Simulation summary

When the (100) surface of LaIr2GeP (space group P4/nmm) (8.3 Å film) is calculated with r2SCAN, the WF is 3.9 eV.

We ran PBEsol on the (101) surface of Hf4SnGe (space group P4/mcc) (8.4 Å film) and found that its WF is 3.7 eV.

When the (010) surface of monoclinic Sr2FeTaO6 (space group P21/c, No. 14) (8.4 Å film) is calculated with PBEsol (remark: not the ground state), the WF is 4.6 eV.

We ran LDA on the (10-10) surface of hexagonal RhZn2Al6 (space group P-62m, No. 189) (12.3 Å film) and found that its WF is 4.3 eV.

We ran r²SCAN+D3(BJ)-ATM+SOC on the (101) surface of Sr4SnP (space group P4/mmm) (17.4 Å film) and found that its WF is 2.0 eV.

We ran r2SCAN on the (100) surface of SrCu3Ge2 (space group C2/m) (21.3 Å film) and found that its WF is 3.8 eV.

We ran HSE06 on the (0001) surface of Ni3AuSb8 (space group R-3) (7.3 Å film) and found that its WF is 4.6 eV.

We ran HISS on a slab cut parallel to the (110) plane of MnNi3Ga (about 8 Å thick (on the ordered crystal's own axes), with Pt for the outermost Ni) (remark: doubtful: the cells may differ in a second way, such as a distortion that only some of them made, so their differences needn't come from the stated change) and found that its WF is 4.6 eV.

When the (110) surface of cubic BaCd (space group Pm-3m, No. 221) (5.9 Å film) is calculated with PBEsol, the WF is 2.4 eV.

We ran SOGGA on the (11-20) surface of rhombohedral Co2Pd3Ni2 (space group R3m, No. 160) (6.5 Å film) and found that its WF is 4.5 eV.

We ran HSE06 on the (010) surface of orthorhombic Ti3Ir2NiIn2Al (space group Amm2, No. 38) (12.6 Å film) and found that its WF is 4.3 eV.

When the (001) surface of orthorhombic Hf2IrPd (space group Cmcm, No. 63) (8.6 Å film) is calculated with r2SCAN, the WF is 4.1 eV.

When the (10-10) surface of hexagonal La3Ir2PtSn3 (space group P-62m, No. 189) (19.4 Å film) is calculated with PBEsol, the WF is 2.8 eV.

When the (0001) surface of rhombohedral Ag4CuS2 (space group R-3m, No. 166) (14.2 Å film) is calculated with LDA, the WF is 4.8 eV.

We ran vdW-DF3-opt2 on the (001) surface of Mg3WN3 (space group Cmcm) (11.1 Å film) and found that its WF is 3.6 eV.

When the (100) surface of tetragonal Mg4AgCu (space group I422, No. 97) (16.2 Å film) is calculated with LDA, the WF is 3.7 eV.

When the (10-10) surface of hexagonal La3CrAl3Ge2 (space group P-62m, No. 189) (12.4 Å film) is calculated with r2SCAN, the WF is 2.6 eV.

We ran r2SCAN on the (110) surface of tetragonal RhPd4Ni4 (space group I4/mmm, No. 139) (22.4 Å film) and found that its WF is 4.8 eV.

When the (001) surface of monoclinic In2Te (space group C2/m, No. 12) (6.2 Å film) is calculated with r2SCAN, the WF is 3.7 eV.

We ran PBEsol on a (010) film of InBi (about 8 Å thick (on the ordered crystal's own axes), with Ga for the outermost In) and found that its WF is 4.2 eV.

When the (110) surface of NbRhCoGa (space group F-43m) (4.3 Å film) is calculated with HSE06, the WF is 4.4 eV.

When the (001) surface of Ta2PtPd4 (space group C2/m) (12.6 Å film) is calculated with TM, the WF is 4.7 eV.

When the (110) surface of tetragonal Fe4Rh5Zn (space group P4/mmm, No. 123) (8.4 Å film) is calculated with r2SCAN, the WF is 4.8 eV.

We ran HSE06 on a slab cut parallel to the (001) plane of ScNbGe (about 7 Å thick (on the ordered crystal's own axes), with Sb for the outermost Sc) (remark: doubtful) and found that its WF is 3.9 eV.